r²SCAN+rVV10 predicts that Cs2InP (Amm2) has a calculated E_gap of 0.38 eV.
DFT-r2SCAN predicts that Sc3HfZr2N6 (C2/m) has a number of 3d electrons per scandium atom in filled states of 1.5, a centroid of the occupied Sc 3d PDOS (E_F = 0) of -4.05 eV, a number of 5d electrons per hafnium atom in filled states of 2.2, a centroid of the occupied Hf 5d PDOS (E_F = 0) of -4.78 eV, a number of 4d electrons per zirconium atom in filled states of 2.3 and a centroid of the occupied Zr 4d PDOS (E_F = 0) of -4.43 eV.
DFT-r2SCAN gives YCuSnS3 (Ama2) a volume per atom of 22.1 Å³/atom.
r²SCAN+rVV10 gives Cu5Si2Te7 (C2) a Si-site V_zz of 1.83 ×10²¹ V/m² and a (V_xx − V_yy)/V_zz at the Si site of 0.10.
r²SCAN+rVV10 predicts that InSbBr6 (C2) has an effective mass of electrons of 1.20 m0.
r²SCAN+rVV10 gives Sb8Se9 (R-3m) an average Bader charge of Sb of 0.74 e and an average Bader charge of Se of -0.66 e.
r²SCAN+U+rVV10 gives TiBr2Cl (Amm2) a modulus of the chlorine nuclear quadrupole coupling e²Qq/h of 13.9 MHz and a maximum chlorine nuclear quadrupole resonance (NQR) frequency of 6.99 MHz.
DFT-r2SCAN predicts that Zn2Ti3O8 (P63mc) has a Ti-site V_zz of 4.12 ×10²¹ V/m², a (V_xx − V_yy)/V_zz at the Ti site of 0.23, a modulus of the titanium nuclear quadrupole coupling e²Qq/h of 24.6 MHz and a maximum titanium nuclear quadrupole resonance (NQR) frequency of 5.25 MHz.
r²SCAN+rVV10 predicts that Ag3SbCl8 (C222) has a density of states effective mass for electrons of 2.1 m0, a CB effective density of states at 300 K of 7.5e+19 per cm³, an E_CB2 − E_CB1 of 2.76 eV, an effective mass (holes) of 1.3 m0, a valence band DOS mass of 2.0 m0 and a N_V (300 K) of 7e+19 per cm³.
DFT-r2SCAN predicts that Sr2RhPdAl4 (Amm2) has an unscreened plasma energy of the conduction electrons of 4.21 eV, a minimum Drude plasma frequency over polarization directions of 3.17 eV, an energy of the lowest-lying plasmon of 12.89 eV, a plasmonic quality factor −ε_1/ε_2 at 633 nm of 0.66, a solar absorptance of an opaque sample of 40 % and a VLT (10 nm film) of 48 %.
r²SCAN+U gives Ce3CCl5 (C2/c) an average Bader charge of Ce of 1.88 e, an average Bader charge of C of -1.83 e and an average Bader charge of Cl of -0.76 e.
DFT-r2SCAN gives LaPt3Sn (P4mm) an optical dielectric constant (real part, 633 nm) of -1.5 and an imaginary part of the dielectric function at 633 nm of 25.